Computed values

We ran rev-vdW-DF2 on the band of the O-H stretch of weakly hydrogen-bonded OH bonded to Si (2 modes per cell) at the reacting site after the step O-SiMe3* + ZrCl4 → O-ZrCl3* + SiMe3Cl (earlier: SiMe3(NMe2) binds at O-H and loses NMe2 as HNMe2) on α-cristobalite SiO2(101) slab bearing 4.9 single silanols (≡Si-OH) per square nanometer of surface (computational cell 1.6 nm² in area) (remark: not checked against measurements; the product may have lower forms) and found that its IR intensity per cell with the field normal to the surface is 75 km/mol.